DFT results

Crystal; Symmetry; System; Theory; Remark; Result
AuCuAl4(110) surface; Cmme; thickness t = 6.6 Å; DFT (r2SCAN); doubtful: it includes the strain energy of another functional's geometry; surface energy 0.9 J/m²
Ag10SbPS8; Cm; neutral copper interstitial defect (Cu_i), 40-atom simulation cell; r²SCAN+D3(BJ)-ATM; -; "net spin moment of the cell 1 μB; largest spin moment on one atom 0.127 μB"
chromium(III) oxychloride; Pmmn; 2D sheet, layer number N = 1; r²SCAN+rVV10; -; ionization potential 6.4 eV
HfTa2NbC4; Cmmm; neutral Hf vacancy, 32-atom cell, from the pure elements; revPBE; doubtful: it includes the strain energy of another functional's geometry; formation energy 5.2 eV